DFT results

Task: estimate the DFT-PBEsol result for a neutral Ir-on-Ti antisite defect (Ir_Ti) in IrTi2CaO8 [Cmmm] (24-atom cell, from the pure elements).
Answer: defect formation energy 6.44 eV

Q: What does vdW-DF-cx give for a neutral vacant Sn site (Va_Sn) (next to 6 Sn and 6 Ti) in TiNbCSn [P-6m2] (32-atom cell, from the pure elements) (remark: doubtful: it includes the strain energy of another functional's geometry)?
A: The defect formation energy is 2.17 eV.

Task: estimate the DFT (r2SCAN) result for a neutral Sc-on-Al antisite defect (Sc_Al) in AlGaScN3 [Cmc21] (24-atom cell, from the pure elements).
Answer: defect formation energy -0.15 eV

Q: What does DFT-PBEsol give for a neutral vacant Nb site (Va_Nb) in MoWNbTa [Cmm2] (36-atom cell, from the pure elements)?
A: The defect formation energy is 3.88 eV.

Q: What does MACE-MPA-0 (machine-learned potential) give for a neutral Ni-on-Si antisite defect (Ni_Si) (9-fold site) in Ni6HfSi4 [P-6m2] (33-atom cell, from the pure elements)?
A: The defect formation energy is 2.70 eV.

Task: estimate the BLYP result for neutral interstitial B (B_i) in Z phase (CrNbN) (24-atom cell, from the pure elements) (remark: doubtful: it includes the strain energy of another functional's geometry).
Answer: defect formation energy 2.28 eV

Q: What does MACE-MPA-0+D3(BJ) (machine-learned potential) give for a neutral Te-on-Zn antisite defect (Te_Zn) (next to 2 Se and 2 Te) in Zn4SSeTe2 [Pmm2] (32-atom cell, from the pure elements)?
A: The defect formation energy is 2.54 eV.

Task: estimate the DFT-PBEsol result for a neutral Rh-on-S antisite defect (Rh_S) (next to 1 Ir and 3 Rh) in Rh5IrS8 [I-4m2] (28-atom cell, from the pure elements) (remark: doubtful).
Answer: defect formation energy 3.47 eV

Task: estimate the DFT-PBEsol result for a neutral C interstitial (C_i) in Y8CP3Se3 [R-3m] (30-atom cell, from the pure elements).
Answer: defect formation energy -0.30 eV

Q: What does DFT (r2SCAN) give for a neutral Ir vacancy in IrCuAl6 [P4/mmm] (32-atom cell, from the pure elements)?
A: The defect formation energy is 2.38 eV.

Q: What does DFT (r2SCAN) give for a neutral Ti-on-Al antisite defect (Ti_Al) (next to 8 Al, 1 Ti and 3 W) in Al6WTi [C2/m] (24-atom cell, from the pure elements)?
A: The defect formation energy is 0.89 eV.

Task: estimate the DFT (r2SCAN) result for a neutral vacant Ni site (Va_Ni) in NiRh2Ti [P4/mmm] (32-atom cell, from the pure elements).
Answer: defect formation energy 2.26 eV